Simulation summary

Sc₃Pd₂Ag [P4/mmm, no. 123]; PBEsol; compression modulus: 111 GPa
Cu2InAlSe2S2 [P1]; PBEsol; compression modulus: 75 GPa
TaRhNi [P6₃/mmc, no. 194]; PET-OMat-S (machine-learned potential); compression modulus: 241 GPa
Sr₂HfZr₂O₈ [C2/m, no. 12]; PBEsol; compression modulus: 115 GPa
Ga3AlPBi3 [Pmm2]; PET-OMAD-S (machine-learned potential); compression modulus: 47 GPa
YSc₆InN₈ [Cmmm, no. 65]; PBEsol; compression modulus: 202 GPa
Sr4Sb3AsH4 [Cm]; PBEsol; compression modulus: 31 GPa
Co₂CrSe₄ [P4̄2m, no. 111]; rVV10; compression modulus: 31 GPa